Calculated properties

r²SCAN+rVV10 gives a neutral Ag-on-Zn antisite (14-fold site) in AgCu2Zn3 [P4/mmm] (24-atom cell) (remark: doubtful) a near-Fermi-level density of states (DOS, window half-width ≈ 0.4 eV) of 0.234 states/eV per atom.
N12 predicts that a neutral B interstitial in Sc2HfIr2 [P-3m1] (45-atom cell) has a near-Fermi-level density of states (DOS, window half-width ≈ 0.4 eV) of 0.618 states/eV per atom.
DFT-HSE06 predicts that N_O (next to 1 Ir) in La₂IrO₅ [I4̄] (site fraction 1/20) has a near-Fermi-level density of states (DOS, window half-width ≈ 0.4 eV) of 0.024 states/eV per atom, a spin polarization around the Fermi energy of -41.76 %, a total magnetic moment per cell of 1 μ_B and a maximum atom-resolved spin moment of 1.443 μ_B.
DFT-HSE06 gives a neutral Hf vacancy (next to 3 C and 3 N) in HfZrCN [P3m1] (32-atom cell) a near-Fermi-level density of states (DOS, window half-width ≈ 0.4 eV) of 0.236 states/eV per atom.
LDA (VWN) predicts that Cl substituting for C (site 2 of 3) in Ti8C5 [R-3m] (20% Cl) has a near-Fermi-level density of states (DOS, window half-width ≈ 0.4 eV) of 0.544 states/eV per atom.
DFT-r2SCAN predicts that neutral Ga_Ti in Ti₂Ni₂Ga [P4/mbm] (30-atom supercell) has a near-Fermi-level density of states (DOS, window half-width ≈ 0.4 eV) of 0.606 states/eV per atom.
HISS predicts that AuCu3In [C2/c] has a near-Fermi-level density of states (DOS, window half-width ≈ 0.4 eV) of 0.209 states/eV per atom.
DFT-PBEsol gives NiAg₇Au₄In₄ [P4̄3m] a near-Fermi-level density of states (DOS, window half-width ≈ 0.4 eV) of 0.330 states/eV per atom.
DFT-PBEsol gives neutral v_Nb in Nb₂CuSn [P4/mmm] (32-atom supercell) a near-Fermi-level density of states (DOS, window half-width ≈ 0.4 eV) of 0.560 states/eV per atom.
DFT-PBEsol predicts that Zr6CoIn2 [P-62m] has a near-Fermi-level density of states (DOS, window half-width ≈ 0.4 eV) of 1.112 states/eV per atom.
OFR2 predicts that MgHfAl₂ [P4/mmm] has a near-Fermi-level density of states (DOS, window half-width ≈ 0.4 eV) of 0.333 states/eV per atom.
DFT-HSE06 predicts that Ge substituting for B (next to 3 N) in B5N4As [Imm2] (1 in 25) (remark: doubtful: the cell isn't fully relaxed) has a near-Fermi-level density of states (DOS, window half-width ≈ 0.4 eV) of 0.034 states/eV per atom.
DFT-PBEsol gives TiMo₃N₄ [P3m1] a near-Fermi-level density of states (DOS, window half-width ≈ 0.4 eV) of 0.406 states/eV per atom.
DFT-HSE06 predicts that neutral vanadium on the iron site in V₆MoFe [Pm3̄] (32-atom supercell) has a near-Fermi-level density of states (DOS, window half-width ≈ 0.4 eV) of 0.821 states/eV per atom.
DFT-r2SCAN gives Fe_Co in CoNi₃B₂ [Fmm2] (16.7% Fe-doped) a near-Fermi-level density of states (DOS, window half-width ≈ 0.4 eV) of 0.682 states/eV per atom, a spin polarization around the Fermi energy of -29.38 %, a total magnetic moment per cell of 10.31 μ_B and a maximum atom-resolved spin moment of 2.619 μ_B.
DFT-PBEsol gives Hf_Zr in Ti₃Zr₂C₂N₃ [C2/m] (25% Hf-doped) a near-Fermi-level density of states (DOS, window half-width ≈ 0.4 eV) of 0.314 states/eV per atom.